Simulation summary

theta-Al2O3 in C2/m, Mg on Al's site next to Si on Al's site, in its lowest form at each charge / HSEsol (remark: the pair may not be bound; not checked against measurements) / (2-/0) charge transition level above the VBM: 6.57 eV / pressure coefficient of the (0/-2) transition level relative to the valence band maximum: 21 meV/GPa / d[E_C − ε(0/-2)]/dP: 24 meV/GPa
gas-phase reaction of Ru(CO)4 with HF giving the oxidative-addition product RuHF(CO)4 / r2SCAN-D4//ωB97X-D3(BJ) (remark: the same calculation in ωB97M-V missed its lab check on transition metals' reaction enthalpies) / enthalpy change of the reaction at 298 K: -66.8 kJ/mol
4H-SiC, boron–beryllium defect pair (B_C–Be_Si), 4H polytype, charge -2, spin 1/2, on the hexagonal site of Si and the quasi-cubic site of C, about Cs symmetry, nucleus: C with 4 Si at 1.88 to 1.91 Å, 3.08 Å from the atom with the most spin / r2SCAN on HSE06 geometries / spin-up minus spin-down electron count in the atom's Voronoi cell: 0.029 electrons
pristine (001) facet of m-HfO2, surface Hf atom (bonded to 6 O, and to Cl of the adsorbate; 1.2 Å below the adsorbate-free surface's top heavy atom) beside reacted SiCl4 (split into Cl3Si (on Hf and O) and Cl (on Hf)), coverage 0.95 × 10¹⁴ cm⁻² / PBEsol ΔSCF on r2SCAN+rVV10 geometries (remark: its lab check passed, but had no case like this; the surface is metastable, as it has a lower form; includes a rearrangement of the slab; its calibration, in a metal, may not carry over; other products may be lower; less sure for a transition metal in a compound) / Hf 4f7/2 BE (vs. E_vac of the adsorbate-free surface, one-point calibration to experiment): 22.15 eV